First-principles data

monoclinic Cr3CsK2Te6 [C2/m], spins ferromagnetic | SCAN0 | largest on-site spin moment: 3.571 Bohr magnetons
GdSbSO2 [Cm] | r2SCAN | largest on-site spin moment: 6.752 Bohr magnetons
β-Ni2O7P2 | r2SCAN | largest on-site spin moment: 1.735 Bohr magnetons
monoclinic C10H24N2NiO6 [C2], at 3 GPa | HSE06 | largest on-site spin moment: 1.733 Bohr magnetons